DFT results

Calculations on Zr at the Σ11 (113)[1-10] symmetric tilt grain boundary in fcc Rh (one solute atom per 0.84 nm²) with r2SCAN meta-GGA (remark: not checked against measurements) yield a segregation energy to the free surface, referenced to a substitutional solute in bulk Rh, without solute migration to another surface site after cleavage (negative favours segregation) of -0.31 eV. Calculations on interstitial N next to a vacancy of Ca in Al4Ca in I4/mmm with r2SCAN meta-GGA (remark: not checked against measurements; probably only metastable against splitting into two defects) yield a relative formation energy of N (most stable site = 0) under extreme Al-rich conditions, at which a native defect forms at no energy cost of 0.21 eV, a relative formation energy of N (most stable site = 0) under extreme Ca-rich conditions, at which a native defect forms at no energy cost of 3.13 eV and a relative formation energy of N (most stable site = 0) at chemical potentials midway between the two limits of 1.65 eV. With LAK on r2SCAN geometries, we obtain for an In atom (with a share of the trapped electrons; neighbours O at 2.10, 2.10 and 2.34 Å; H at 2.39 Å; nearest metal In at 2.78 Å; 1.41 Å from the defect) at an O vacancy holding one H (charge -1; as H on metal; the missing O was bonded to 2 In and 1 Zn; nearest metals In at 1.4 Å, In at 2.0 Å, Zn at 3.1 Å, Zn at 3.2 Å and In at 3.7 Å) in indium zinc oxide (amorphous, 2 In per 1 Zn) (remark: such values missed their lab check, which had only other elements; a learned potential made the glass; metals trap two of the electrons, and in HSE06 such forms are almost never as stable as charge +1; includes a lasting rearrangement of the glass) a QCC C_Q for In-115 of 319 MHz and a quadrupolar asymmetry of 0.81. Calculations on oxygen interstitial (O_i) in a-In-Ga-Zn-O with In:Ga:Zn = 3:2:1 (Fermi level at the conduction band edge, relative to ½O<sub>2</sub>) with HSE06 (relaxed in HSE06) (remark: a learned potential made the glass; not checked against measurements, and a related check on crystals missed) yield a site-to-site standard deviation of the formation energy in charge state -1 of 0.16 eV and a site-to-site standard deviation of the formation energy in charge state -2 of 0.28 eV. Calculations on the reaction AlMe2* → AlMe* + Me* (further dissociation; following AlMe3 → AlMe2* + Me*; the grafted Al is bonded to three Co of the surface) on bare Co(0001) (0.84 nm² cell) with r2SCAN+rVV10 yield a QTAIM (Bader) charge of the reacting Co atom at the transition state of -0.15 e, a QTAIM (Bader) charge of the reacting Al atom at the transition state of 2.04 e and a QTAIM (Bader) charge of the reacting C atom at the transition state of -0.57 e. With PBEsol on HSE06 geometries, we obtain for the B–vacancy complex (B<sub>Al</sub>–V<sub>N</sub>) in wurtzite aluminum nitride in P6<sub>3</sub>mc, hexagonal (charge +2, spin 1/2, about Cs symmetry, nucleus: Al with 3 N at 1.84 to 1.85 Å, with the most spin, mean of 2 alike) an e²qQ/h of ²⁷Al of 20.4 MHz and a local spin population from Voronoi analysis of 0.241 electrons. With RPBE//rev-vdW-DF2, we obtain for SiH<sub>3</sub>SiH<sub>2</sub> adsorbed on Ru/Si-terminated CsCl-type RuSi(110) precovered with 7.2 Cl per nm² (A = 0.97 nm²) (remark: the same calculation in rev-vdW-DF2 missed its lab check on clean surfaces; the surface itself rearranges; an adsorbate has partly split; a bond is so stretched that an adsorbate may be little more than its pieces; an adsorbed state may be short-lived; the clean surface was searched harder than the layer) a ΔE<sub>ads</sub> relative to the clean surface (positive = weaker adsorption) of 1.73 eV. Calculations on Mo at the Cd position (Mo<sub>Cd</sub>) in zinc blende cadmium telluride in F-43m, cubic with DD-RSH-CAM (remark: spin-orbit coupling matters here, and is left out; less sure for a partly filled d or f shell) yield a (+1/+2) thermodynamic transition level above the valence band edge of 0.41 eV, a (+1/+2) thermodynamic transition level below the conduction band edge of 1.56 eV, a (0/+1) thermodynamic transition level above the valence band edge of 0.99 eV, a donor ionization energy (0/+1) of 0.97 eV, an acceptor ionization energy (−1/0) of 1.84 eV and a (−1/0) thermodynamic transition level below the conduction band edge of 0.12 eV. Calculations on an O atom (bonded to 2 Ga and 1 Zn; 2.95 Å from the defect) at an O vacancy holding one H (charge +1; as H on metal; the missing O was bonded to 2 Ga and 1 Zn; nearest metals Ga at 1.7 Å, Zn at 2.0 Å, Ga at 2.9 Å, Zn at 3.1 Å and Ga at 3.4 Å) in gallium zinc oxide (amorphous, 1 Ga per 5 Zn) with r2SCAN meta-GGA (remark: not checked against measurements; a learned potential made the glass; without the cell's charged background, about 0.2 eV higher per unit of positive charge; with the core hole its sign may differ) yield an initial-state O 1s core-level binding energy shift relative to the O average in the defect-free film of 0.67 eV and an initial-state chemical shift of the O 1s XPS binding energy from the same atom's defect-free value of 0.35 eV. With ωB97M-V//ωB97X-D3(BJ), we obtain for the complex of MoBr<sub>3</sub> with SiBrCl<sub>3</sub> produced in the gas-phase abstraction reaction between MoBr<sub>4</sub> and SiCl<sub>3</sub> (quartet spin state) (remark: not checked against measurements) a ΔH(298 K) relative to separated reactants of -141.0 kJ/mol. With r2SCAN-D4//ωB97X-D3(BJ), we obtain for the gas-phase dissociative ionization e⁻ + Mg(NEtMe)2 → Mg(NEtMe)⁺ (rearranged) + NEtMe + 2 e⁻ (remark: not checked against measurements) a reaction threshold energy from thermochemistry at 0 K of 9.39 eV. With ωB97M-V/C-PCM//B3LYP-D4 with no outer waters and a literature proton hydration energy, we obtain for the reaction [WO<sub>2</sub>(C<sub>2</sub>HO<sub>4</sub>)(C<sub>2</sub>H<sub>2</sub>O<sub>4</sub>)(OH)(H<sub>2</sub>O)](aq) ⇌ [WO<sub>2</sub>(C<sub>2</sub>HO<sub>4</sub>)(C<sub>2</sub>O<sub>4</sub>)(H<sub>2</sub>O)]⁻(aq) + H<sub>2</sub>O + H⁺(aq) (ligand, in any protonation state: oxalate) (remark: the same calculation in ωB97M-V/SMD missed its lab check) a −log₁₀ K<sub>a</sub> (T = 25 °C) of -12.7. With r2SCAN+rVV10, we obtain for a 5-atom Al cluster on bare CoSi2(111), ending in a Si-Co-Si trilayer (lowest form found, unreacted with the surface) (remark: this method missed its lab check; the flat form isn't level) an energy per atom to break the cluster up completely into isolated adatoms on the surface of -0.67 eV, an E<sub>detach</sub> (one atom to an isolated adatom) of -1.45 eV, a ΔE per atom relative to bulk metal of -0.36 eV, an average energy per atom needed to remove all atoms of the cluster from the surface to vacuum as free atoms of 4.10 eV and an energy to split into supported clusters of 3 and 2 atoms of -0.01 eV. Calculations on the B–Cd complex (B<sub>Ga</sub>–Cd<sub>Ga</sub>) in wurtzite gallium(III) nitride (charge -1, C1 symmetry, local vibrational mode: the 7th highest of 7, in a phonon gap) with r2SCAN meta-GGA yield a mode kinetic energy fraction on N at 1.57 Å from the defect's B of 0.24, a fraction of the mode's kinetic energy localized on the defect's B atom of 0.22, a mode kinetic energy fraction on N at 1.65 Å from the defect's B of 0.16, a mode kinetic energy fraction on N at 1.69 Å from the defect's B of 0.13, a mode kinetic energy fraction on N at 1.71 Å from the defect's B of 0.07 and a vibration angle of the defect's B atom with respect to the c-axis of 62 deg. Calculations on Si–Ge bond cleavage in Si(GeH<sub>3</sub>)(SiH<sub>3</sub>)(OH)-GeH<sub>3</sub> (a cluster model of SiGe) by F⁻ in aqueous solution (1 M etchant, 3 more waters treated explicitly, associative channel) with LC-ωPBE-D3(BJ)/SMD//B3LYP-D4 (remark: this method missed its lab check; the vibrations don't confirm a saddle) yield a ΔG<sub>TS1</sub> relative to the sum of the isolated reactants (Si–F bond making, T = 25 °C) of 51.8 kJ/mol. Calculations on the reaction Si-N + CH3OH → Si-OCH3 + H-N of one molecule with one Si-N bond in amorphous Si<sub>2</sub>N<sub>2</sub>O network (for one 1.74 Å Si–N linkage singled out for a low-lying reaction product, its attacked Si joined to 1 O and 3 N and its outgoing N bridging 3 Si at 115° and 121° to the linkage) with rev-vdW-DF2 on r2SCAN+rVV10 geometries (remark: the same calculation in r2SCAN+rVV10 missed its lab check on reaction energies; a learned potential made the glass; the attacked bond doesn't fully break) yield an energy of the product minus that of the free molecule plus the empty glass of -0.60 eV.